DFT results

LAK on r²SCAN geometries run on SiGe (F-43m) with Sb on 0.926% of the Si sites (2.2×10²⁰ cm⁻³), ordered alloy, periodic array of neutral dopants, at the undoped r2SCAN lattice, no spin-orbit coupling (remark: not checked against measurements) finished: Fermi-surface band velocity as a fraction of the undoped band's, corrected for folding by the dopant superlattice = 1, Fermi-surface spectral weight of the unfolded band = 94 %, Sb character of the band at the Fermi surface = 2.7 %, replaced-atom character of the undoped band at the Fermi surface = 0.4 %